We ran transition-state theory on optB88-vdW//r2SCAN+rVV10 on the reaction O-H* + MoCl5 → O-MoCl4* + HCl at a full inhibitor layer of acetylacetone (enol) (bound by Hacac + OH* → C5H7O2* + H2O; 3.3 per nm²) on amorphous HfO2 with 6.7 OH per 100 Å² of surface (A = 1.19 nm², P = 10 Pa) (remark: not checked against measurements; an electron may have moved between the precursor and the surface; from a constrained structure, not a true saddle; one patch of a glass that a learned potential made; the adsorbed precursor is ionized, so this holds only at about one per cell; with estimated vibrations) and found that its Arrhenius activation energy of the surface reaction starting from the adsorbed state at 400 °C is 1.10 eV and its base-10 logarithm of the unimolecular rate constant from the adsorbed state in s⁻¹ at 400 °C is 2.3.
When the reaction MoO2Cl2 → MoO2Cl2* (between the inhibitors) at a full inhibitor layer of 2,2,6,6-tetramethyl-3,5-heptanedione (enol) (bound by Hthd → C11H19O2* + ½ H2; 1.7 per nm²) on bare TiN(100) (1.78 nm² cell) is calculated with optB88-vdW//r2SCAN+rVV10 (remark: not checked against measurements; its electronic state is in doubt), the energy change of reaction from isolated reactants to adsorbed products is -3.48 eV.
We ran optB88-vdW//r2SCAN+rVV10 on the reaction Ru(acac)2(CO)2 → Ru(acac)2(CO)* + CO* (Ru(acac)2(CO)2 = bis(acetylacetonato)dicarbonylruthenium) at a full inhibitor layer of butanethiol (bound by BuSH → C4H9S* + ½ H2; 5.7 per nm²), less one molecule per cell, on clean Ru(0001) surface (slab cell with a surface area of 1.57 nm²) (remark: not checked against measurements; a higher saddle may lie on the way; from a constrained structure, not a true saddle; the inhibitors move aside, over an unknown barrier) and found that its transition-state level, with the zero of energy at the separated reactants is 1.93 eV, its activation barrier relative to the adsorbed state is 2.99 eV and its shift of the transition-state energy by the inhibitor, inhibited less uninhibited surface, each at its best site is 4.80 eV.
We ran optB88-vdW//r2SCAN+rVV10 on HfCl4 adsorbed on α-cristobalite SiO2(101) with 4.9 OCH3 per nm² (1.63 nm² cell) (remark: not checked against measurements) and found that its molecular adsorption energy (negative if bound) is -1.04 eV.
We ran transition-state theory on optB88-vdW//r2SCAN+rVV10 on the reaction Mo(cht)(CO)3 → Mo(cht)(CO)3* (between the inhibitors; Mo(cht)(CO)3 = tricarbonyl(cycloheptatriene)molybdenum) at a full inhibitor layer of 3-hexyne (bound by hexyne → C6H9* + ½ H2; 3.4 per nm²), less one molecule per cell, on bare W(110) (1.48 nm² cell, gas at 10 Pa) (remark: not checked against measurements; from a constrained structure, not a true saddle; the top may be a constrained point on the way into the layer; with estimated vibrations) and found that its common logarithm of the rate coefficient for the reverse process (per second) at 250 °C is -11.9 and its decadic logarithm of the reaction probability per incident molecule at 250 °C is -4.3.